Calculations on hafnium substituting for zinc at the 180-degree domain wall on (21-30) in wurtzite ZnO (an IDB* broken by a kink at every 2.5 cells, which steps forward by shifting these kinks along, carrying one defect of charge +2 on every 89 Å² of wall) with r²SCAN+rVV10 (remark: not checked against measurements) yield a barrier to domain-wall motion in the defect-free reference, same wall area of 0.491 eV.